Computed values

- double perovskite Ba2ScNbO6: HSE heat of formation -3.25 eV per atom
- Hg1 O8 W2 Zn3 (P1): HSE heat of formation -1.59 eV per atom
- PbGe2Si5 (Pmm2): HSE heat of formation 0.17 eV per atom
- Al1 Ca1 Cu1 (I4/mmm): r²SCAN heat of formation -0.27 eV per atom
- Pb1 Se3 Te1 Zn3 (Pm): PET-MAD-S 1.6 (machine-learned potential) heat of formation -0.64 eV per atom
- Ag1 Ga1 N1 Sr1 (P4/nmm): GGA-PBEsol heat of formation -0.47 eV per atom
- Ba2 Cu1 P2 Pd1 (P-6m2): PET-OMat-S (machine-learned potential) heat of formation -0.84 eV per atom
- Cd3 Mg2 S1 Te4 (R3m): AM05 (remark: doubtful: it includes the strain energy of another functional's geometry) heat of formation -0.61 eV per atom
- Al1 B1 Li2 S4 (I-4): GGA-PBEsol heat of formation -1.05 eV per atom
- Co3 Fe2 Si1 (P-3m1): optB88-vdW (remark: doubtful: it includes the strain energy of another functional's geometry) heat of formation -0.19 eV per atom
- Cs2K2ZnSb2 (R-3m): SOGGA heat of formation -0.35 eV per atom
- Cu1 Ga1 Ir1 Mg1 (F-43m): revTPSS heat of formation -0.28 eV per atom
- Au1 Rh1 Sc2 (P4/mmm): HSE heat of formation -1.02 eV per atom
- Ge1 Hf1 Ir1 (P-6m2): rSCAN heat of formation -0.82 eV per atom
- P1 Se4 Zn2 (I-42m): r2SCAN+rVV10+SOC heat of formation -0.35 eV per atom
- Fe5Si (Cmmm): r2SCAN+rVV10 (remark: doubtful: it includes the strain energy of another functional's geometry) heat of formation -0.14 eV per atom
- half-Heusler TiRhBi: GGA-PBEsol heat of formation -0.52 eV per atom
- C3 Ge2 Si4 Sn3 (Cm): GGA-PBEsol heat of formation 0.43 eV per atom
- Br2 Pb2 S1 (R-3m): rVV10 heat of formation -0.98 eV per atom
- As3 Be4 Cs1 (P4/mmm): DFT-LDA (remark: doubtful: it includes the strain energy of another functional's geometry) heat of formation -0.27 eV per atom
- Fe1 Ge2 Mo5 (P-4m2): PET-OMat-S (machine-learned potential) heat of formation -0.06 eV per atom
- Cd4 S3 Se1 (Cm): GGA-PBEsol heat of formation -0.62 eV per atom
- H6 Ru1 Sr2 (Fm-3m): r2SCAN+D3(BJ) heat of formation -0.73 eV per atom
- Ga1 In1 O2 (C2/c): MACE-MPA-0 (machine-learned potential) heat of formation -1.44 eV per atom